{"compound": "ReNbB2", "space_group": "Amm2", "method": "r²SCAN+rVV10", "enthalpy of formation [eV atom⁻¹]": -0.52}
{"compound": "Zr4PtAg", "space_group": "P4/mmm", "method": "HSE06", "density of states within about 0.2 eV of the Fermi energy [states/eV per atom]": 0.409}
{"compound": "Pb5SnS2Te4", "space_group": "Pm", "system": "-3.6% isotropic strain within the (100) plane", "method": "r2SCAN", "calculated smallest valence-to-conduction band gap at the same k-point [eV]": 0.521}
{"compound": "SrHfV2O8", "space_group": "C2/m", "system": "uniaxial strain ε = -1.5% along [001]", "method": "r2SCAN", "cell volume per atom [Å^3/atom]": 15.2}
{"compound": "Zr2PdAu3", "space_group": "P4mm", "method": "r²SCAN+SOC", "density of states within about 0.2 eV of the Fermi energy [states/eV per atom]": 0.356}
{"compound": "Na2InPS4", "space_group": "I-42m", "method": "r²SCAN+SOC", "calculated smallest valence-to-conduction band gap at the same k-point [eV]": 2.646}
{"compound": "AgIr7", "space_group": "P4/mmm", "method": "PET-OMat-S (machine-learned potential)", "cell volume per atom [Å^3/atom]": 14.9}
{"compound": "ordered BaSe0.5Te0.5", "space_group": "P4/mmm", "method": "HSE06", "calculated smallest valence-to-conduction band gap at the same k-point [eV]": 2.503, "energy relative to the R-3m phase [meV atom⁻¹]": 23.68}